Zn$_{2}$MgO$_{3}$(001) surface in Immm, film thickness 13.5 Å | MACE-MPA-0 (machine-learned potential) | surface energy σ 1.40 J/m2
KLaTiO4 in P4/nmm, (100) surface, 9.5 Å film | DFT-r2SCAN (remark: doubtful: it includes the strain energy of another functional's geometry) | surface energy σ 0.94 J/m2
MoZrP(10$\bar{1}$0) surface in P$\bar{6}$2m, film thickness 17.9 Å | DFT-PBEsol | surface energy σ 2.48 J/m2
ordered NiGe$_{0.5}$Si$_{0.5}$(010) surface in Pmc2$_{1}$, film thickness 5.7 Å | DFT-PBE | surface energy σ 1.86 J/m2
Fe$_{3}$Mn(11$\bar{2}$0) surface in R$\bar{3}$m, film thickness 6.0 Å | DFT-PBEsol (remark: doubtful) | surface energy σ 3.55 J/m2
PtZrGe$_{2}$(010) surface in Pmn2$_{1}$, film thickness 12.4 Å | DFT-PBEsol | surface energy σ 1.31 J/m2
ordered HgSe$_{0.5}$Te$_{0.5}$(110) surface in Pmc2$_{1}$, film thickness 3.9 Å | DFT (LDA) (remark: doubtful: it includes the strain energy of another functional's geometry) | surface energy σ 0.22 J/m2
SnMg$_{2}$SiN$_{4}$(100) surface in I$\bar{4}$, film thickness 7.1 Å | DFT-PBEsol (remark: doubtful: it includes the strain energy of another functional's geometry) | surface energy σ 2.94 J/m2
L10 FeNi(110) surface in P4/mmm, film thickness 8.7 Å | DFT-r2SCAN | surface energy σ 2.57 J/m2
AlGa$_{2}$In$_{2}$As$_{5}$(11$\bar{2}$0) surface in R3m, film thickness 6.3 Å | DFT-r2SCAN (remark: doubtful: it includes the strain energy of another functional's geometry) | surface energy σ 0.68 J/m2
PdZnMg$_{2}$(110) surface in Fm$\bar{3}$m, film thickness 11.4 Å | DFT-PBE | surface energy σ 0.89 J/m2
GaThSi(100) surface in I$\bar{4}$m2, film thickness 6.2 Å | DFT-r2SCAN | surface energy σ 1.26 J/m2
ordered In$_{0.5}$Al$_{0.5}$N(100) surface in Pna2$_{1}$, film thickness 8.6 Å | PBE+D3(BJ) (remark: doubtful: it includes the strain energy of another functional's geometry) | surface energy σ 2.01 J/m2
B19 PtTi(100) surface, film thickness 9.1 Å | DFT (LDA) (remark: doubtful: it includes the strain energy of another functional's geometry) | surface energy σ 2.33 J/m2
hcp Al(10$\bar{1}$0) surface, film thickness 12.3 Å | DFT-r2SCAN | surface energy σ 0.91 J/m2 [measured: Al (Fm-3m): mean surface energy = 0.98 J/m² (crystal-vapor)]
NiGe(010) surface in Pmmn, film thickness 5.0 Å | PET-OMat-S (machine-learned potential) | surface energy σ 1.09 J/m2
WCoP(001) surface in Pnma, film thickness 6.7 Å | DFT-r2SCAN | surface energy σ 2.59 J/m2
ordered TiSi$_{0.5}$Ge$_{0.5}$(100) surface in C2/m, film thickness 8.7 Å | DFT-r2SCAN (remark: doubtful: it includes the strain energy of another functional's geometry) | surface energy σ 1.04 J/m2
bct In(100) surface, film thickness 16.8 Å | PET-OMAD-S (machine-learned potential) (remark: doubtful) | surface energy σ 0.48 J/m2 [measured: In (I4/mmm): mean surface energy = 0.63 J/m² (generally measured just below melting point)]
KAsF$_{6}$(11$\bar{2}$0) surface in R$\bar{3}$, film thickness 3.7 Å | DFT-PBEsol | surface energy σ 0.07 J/m2
ordered Zr$_{0.5}$Ti$_{0.5}$Si(100) surface in Pmn2$_{1}$, film thickness 3.7 Å | RPBE (remark: doubtful: it includes the strain energy of another functional's geometry) | surface energy σ 1.71 J/m2
NiAl2 in P21/m, (010) surface, 4.2 Å film | optB88-vdW (remark: doubtful: it includes the strain energy of another functional's geometry) | surface energy σ 1.50 J/m2
W$_{3}$Ge$_{2}$Si$_{4}$(100) surface in C2/m, film thickness 16.0 Å | DFT-PBE | surface energy σ 2.07 J/m2
zinc-blende InSb in F-43m, (110) surface, 7.0 Å film | DFT-PBEsol (remark: doubtful: it includes the strain energy of another functional's geometry) | surface energy σ 0.50 J/m2
Zn$_{2}$CdS$_{2}$Se(100) surface in I$\bar{4}$m2, film thickness 4.0 Å | DFT-PBEsol | surface energy σ 0.37 J/m2
Rh$_{2}$LiAs(110) surface in Fm$\bar{3}$m, film thickness 10.3 Å | SevenNet-0 (machine-learned potential) | surface energy σ 1.08 J/m2
ZrTiGe2Si2 in F222, (110) surface, 4.4 Å film | DFT-PBEsol (remark: doubtful: it includes the strain energy of another functional's geometry) | surface energy σ 1.79 J/m2
Na2Li4InSb in R-3m, (10-10) surface, 4.2 Å film | MACE-MPA-0 (machine-learned potential) | surface energy σ 0.45 J/m2
B20 RhGe(001) surface in P2$_{1}$3, film thickness 7.3 Å | DFT-PBEsol | surface energy σ 1.35 J/m2
NbTaN(100) surface in P4/nmm, film thickness 6.2 Å | DFT-PBEsol | surface energy σ 2.70 J/m2
gamma-Y2Si2O7 in P21/c, (010) surface, 5.4 Å film | rev-vdW-DF2 (remark: doubtful: it includes the strain energy of another functional's geometry) | surface energy σ 1.28 J/m2
InGa2As3 in Imm2, (100) surface, 8.1 Å film | RPBE (remark: doubtful: it includes the strain energy of another functional's geometry) | surface energy σ 0.35 J/m2